First-principles data

Formula  Space group  System  Method  Result
Lu2Si2O7  C2/m  element: O  r2SCAN, with a core hole  average O 1s core-electron binding energy (CEBE) in the core-hole approach 528.76 eV; site-to-site spread in O 1s binding energy (max − min) 0.86 eV
AlZr3N  Cmcm  -  r2SCAN, from the optical spectrum  Drude plasma energy ħω_p 3.73 eV